Calculations on the oxygen hop in the -1 charge state across the O-Si⁴⁺-O unit at site 42 of amorphous SiO₂ sample E (123° and 127° Si-O-Si bridges) with PET-MAD (a learned potential) yield a defect formation energy relative to the atom in c-Si and an equally charged host of 3.97 eV and a reaction energy of the hop of 1.03 eV.